Computed values

When the transition state of the gas-phase protolysis TaH3Cp2 + CH3OH → TaH2(CH3O)Cp2 + H2 (reaction path with 2S+1 = 1) is calculated with ωB97X-D3(BJ), the interatomic distance of the nascent H-H bond is 0.89 Å and the Mayer bond order (MBO) of the H–H bond being formed is 0.54.
When the reaction Te-O + NH3 → Te-NH2 + H-O of one molecule with one Te-O bond in TeO₂ in the amorphous state (one bond chosen as representative, 2.03 Å long, coordination 4 O at the attacked Te and 2 Te at the leaving O, angle at that O 123°) is calculated with transition-state theory on r²SCAN+rVV10 (remark: not checked against measurements; a learned potential made the glass; other bonds change too; the attacked bond doesn't fully break; no tunnelling or back reaction), the reaction rate per bond at 400 °C in equilibrium with a gas reservoir at 1 bar (log10 of the value in s⁻¹) is -11.8 and the reaction rate per bond at 900 °C in equilibrium with a gas reservoir at 1 bar (log10 of the value in s⁻¹) is -4.6.